[PBEsol] Sc9Ni3PtAu5 in Cm, monoclinic, close pair (remark: doubtful: the cells may differ in a second way, such as a distortion that only some of them made, so their differences needn't come from the stated change): density of electronic states g(E) within roughly 0.4 eV on either side of the Fermi level = 0.729 states/eV per atom, defect pairing energy (negative when pairing is favourable) = 0.059 eV
[r2SCAN] Sr2MgAu4Si3 in P-4m2, neutral Mg vacancy, 40-atom cell: density of electronic states g(E) within roughly 0.4 eV on either side of the Fermi level = 0.349 states/eV per atom
[LDA] Ti2In in I4/mmm, tetragonal, Zr incorporated on the Ti sublattice (ZrTi), 1 in 18: density of electronic states g(E) within roughly 0.4 eV on either side of the Fermi level = 1.030 states/eV per atom
[LDA] CaMg4Rh in Pmma, orthorhombic, Ag incorporated on the Mg sublattice (AgMg) (6-fold site), 1 in 16: density of electronic states g(E) within roughly 0.4 eV on either side of the Fermi level = 0.491 states/eV per atom
[r2SCAN] SrMg6Au4 in P-6m2: density of electronic states g(E) within roughly 0.4 eV on either side of the Fermi level = 0.416 states/eV per atom
[AM05] HfAg3S4 in P-43m, cubic, neutral Ag on the Hf site (AgHf), 32-atom cell: density of electronic states g(E) within roughly 0.4 eV on either side of the Fermi level = 0.691 states/eV per atom
[r²SCAN+D3(BJ)-ATM] ikunolite (Bi4S3) in R-3m, rhombohedral, neutral Bi vacancy (VBi) (6-fold site), 28-atom cell: density of electronic states g(E) within roughly 0.4 eV on either side of the Fermi level = 0.262 states/eV per atom
[HISS] Ba3Ta4O12 in Im-3m, cubic, Sb incorporated on the Ta sublattice (SbTa), 1 in 8: density of electronic states g(E) within roughly 0.4 eV on either side of the Fermi level = 0.077 states/eV per atom